DFT results

Compound & System & Method & H-F distance (bond that the reaction forms) [Å] & H-F Mayer bond order (bond that the reaction forms) \\
\hline
the transition state of the gas-phase protolysis PtF5I + HI → PtF4I2 + HF & triplet path, step 2 of 2 & ωB97X-D3(BJ) & 0.97 & 0.83 \\
the reactant complex of the gas-phase protolysis RhF6 + CH3CH2OH → Rh(CH3CH2O)F5 + HF & quartet & ωB97X-D3(BJ) & 1.13 & 0.53 \\